Simulation summary

Calculations on CH2CH2OH adsorbed on Ru(0001) precovered with 1.3 PhEt per nm² (1.59 nm² cell, PhEt: ethylbenzene) with rev-vdW-DF2 (remark: this method missed its lab check on clean surfaces; the clean surface's cell may differ in width) yield a change in adsorption energy from the clean surface (positive if weaker) of 0.26 eV. With RPBE//rev-vdW-DF2, we obtain for CH2CHCH adsorbed on Mo(110) already carrying 9.1 O adatoms per square nanometre (1.75 nm² surface supercell) (remark: the same calculation in rev-vdW-DF2 missed its lab check on clean surfaces; the clean surface's cell may differ in width) a change in adsorption energy from the clean surface (positive if weaker) of 1.19 eV.